Simulation summary

When yttrium aluminum silicide (Y₂AlSi₂) [Immm] (-0.75% isotropic strain within the (001) plane) is calculated with GGA-PBEsol, the D(E) averaged from about 0.2 eV below to about 0.2 eV above EF is 0.460 states/eV per atom, the energy relative to the unstrained structure is 1.345 meV/atom and the average of the two in-plane principal stresses (tension taken as positive) is -1.413 GPa.
When Ag₂AuSn intermetallic [P3m1] (+1.5% isotropic strain within the (0001) plane) is calculated with GGA-PBEsol, the D(E) averaged from about 0.2 eV below to about 0.2 eV above EF is 0.322 states/eV per atom, the average Fermi velocity is 10.32 10⁵ m/s, the energy relative to the unstrained structure is 2.151 meV/atom and the average of the two in-plane principal stresses (tension taken as positive) is 1.327 GPa.
We ran SCAN on MgGa3 [Pm-3m] and found that its D(E) averaged from about 0.2 eV below to about 0.2 eV above EF is 0.321 states/eV per atom and its average Fermi velocity is 13.69 10⁵ m/s.
We ran r2SCAN+D3(BJ) on Pb4C3Ge [P-4m2] (+1% biaxial strain in the (001) plane) and found that its D(E) averaged from about 0.2 eV below to about 0.2 eV above EF is 0.189 states/eV per atom.
When tin lead germanide (SnPbGe₂) [R3m] is calculated with GGA-PBE, the D(E) averaged from about 0.2 eV below to about 0.2 eV above EF is 0.130 states/eV per atom.
We ran PW91 on PtGe [P213] and found that its D(E) averaged from about 0.2 eV below to about 0.2 eV above EF is 0.304 states/eV per atom.
When barium nickel molybdenum selenide (Ba₂NiMoSe₆) [Fm-3m] (at 3 GPa) is calculated with GGA-PBE, the D(E) averaged from about 0.2 eV below to about 0.2 eV above EF is 0.748 states/eV per atom.
We ran GGA-PBEsol on manganese iron nitride (Mn₂Fe₂N) [Pmma] (remark: doubtful) and found that its D(E) averaged from about 0.2 eV below to about 0.2 eV above EF is 1.002 states/eV per atom, its spin polarization around the Fermi energy is 19.88 % and its highest spin magnetic moment among all atomic sites is 2.612 μB.
We ran SCAN on titanium tantalum niobium carbide (TiTa₃Nb₂C₃) [Cm] and found that its D(E) averaged from about 0.2 eV below to about 0.2 eV above EF is 0.374 states/eV per atom.
When zirconium tungsten sulfide (ZrWS₄) [P-6m2] (+2% (0001) biaxial strain, out-of-plane dimension fixed) is calculated with PBE+D3(BJ) (remark: doubtful: the average over energy may be far from the value at the Fermi level itself, and can even change the other way), the D(E) averaged from about 0.2 eV below to about 0.2 eV above EF is 0.202 states/eV per atom.
We ran optB86b-vdW on Se₃TaTeW [P3m1] and found that its D(E) averaged from about 0.2 eV below to about 0.2 eV above EF is 0.601 states/eV per atom.
When BaPd2PSb [P4mm] (on the lattice of BaPd2PAs) is calculated with SCAN, the D(E) averaged from about 0.2 eV below to about 0.2 eV above EF is 0.352 states/eV per atom.